a 3-atom Ni cluster on bare β-Mo2N(001), lowest form found, unreacted with the surface by DFT-PBEsol (remark: the same calculation in r2SCAN+rVV10 missed its lab check; rests on an intact structure that is metastable against reacting with the surface) => island binding energy per atom with respect to well-separated adatoms (> 0 if bound) 0.10 eV, detachment energy of one atom to an isolated adatom 0.57 eV, E_f/atom, referenced to the bulk metal 0.50 eV, E_b/n relative to isolated gas-phase atoms (positive = bound) 4.96 eV
amorphous In-Ga mixed oxide with a molar In-to-Ga ratio of 1:1, H atom (of a hydroxyl; nearest O at 0.980 and 1.90 Å; its O has In at 2.23 Å (which has 5 O), In at 2.27 Å (6 O), In at 2.43 Å (6 O)) at an O vacancy holding two H (charge +2; as one H on metal and a hydroxyl; the missing O was bonded to 2 In and 1 Ga; nearest metals Ga at 1.9 Å, In at 2.3 Å, In at 2.3 Å, Ga at 3.6 Å and In at 3.7 Å) by HSE06 on r2SCAN geometries (remark: such values missed their lab check, which had only other elements; a learned potential made the glass) => quadrupolar coupling C_Q(²H) 0.252 MHz, quadrupolar asymmetry parameter η_Q 0.06
bare Cu(111) versus 4H-SiC(0001), with one OH on each top Si atom, initial uptake of HfCl4 with no inhibitor, precursor at 10 Pa by transition-state theory on r2SCAN+rVV10 (no better than guessing on published processes) (remark: this method missed its lab check on sticking probabilities; first steps on ideal surfaces, not a film's selectivity; the limits are for a further step that takes 1 s or no time; this approach missed its lab check on selectivity) => lower bound of log10 of the Cu(111)-to-hydroxylated-SiC uptake-rate ratio at 150 °C -3.0, lower bound of log10 of the Cu(111)-to-hydroxylated-SiC uptake-rate ratio at 250 °C -5.5, lower bound of log10 of the Cu(111)-to-hydroxylated-SiC uptake-rate ratio at 350 °C -7.2, upper-bound log₁₀ uptake-rate ratio, Cu(111)/hydroxylated SiC, at 150 °C 0.0, upper-bound log₁₀ uptake-rate ratio, Cu(111)/hydroxylated SiC, at 250 °C 0.0, upper-bound log₁₀ uptake-rate ratio, Cu(111)/hydroxylated SiC, at 350 °C 0.0
e + SnF(NH2)2 → F + Sn(NH2)2+ + 2e (dissociative ionization, gas phase) by r2SCAN-D4//ωB97X-D3(BJ) (remark: not checked against measurements) => thermochemical threshold E_th(0 K) 11.67 eV
indium aluminum nitride (InAl7N8) (Cm, #8), titanium dopant on an aluminum site (TiAl), an ordered alloy, on the 4b site with 4 N neighbours at a mean 1.90 Å by DFT-r2SCAN => unpaired electron count at charge +1 0.0, unpaired electron count at charge 0 1, Ti site-projected magnetic moment inside the PAW augmentation sphere, defect charge 0 0.85 μ_B
bare Mo(110), tetrakis(dimethylamido)hafnium adsorbed, 1.12 nm² cell by RPBE//r2SCAN+rVV10 (remark: not checked against measurements) => adsorption energy of the intact molecule, negative when bound -0.08 eV
interstitial oxygen in low-density amorphous InGaZnO4 (5.53 g/cm³), at a site where it rests at charge 0 as a peroxide ion, with O bonded to Zn at 2.06 Å, Ga at 2.23 Å, In at 2.43 Å, and O bonded to Zn at 2.03 Å, In at 2.19 Å, Fermi level at the conduction band minimum, against ½O2 by DFT-r2SCAN (remark: a learned potential made the glass; not checked against measurements, and a related check on crystals missed; a single hole may be bound too weakly; one site in one model) => E_f (q = -1) -0.10 eV
V_O defect in the interface region of a-SiO2 on a-InGaZnO4, interface model 2, 1.8 Å into the amorphous SiO2 from interface 1, total charge 0, reaction: Si-Si + H2O → Si-OH + H-Si by RPBE (remark: one path at one site in one model; the bonds that change differ from those named; may include a change elsewhere in the stack; not checked against measurements) => initial-state energy on the reaction path, measured from the bare neutral site and isolated H2O 0.21 eV, E_FS relative to neutral site + H2O(g) -1.20 eV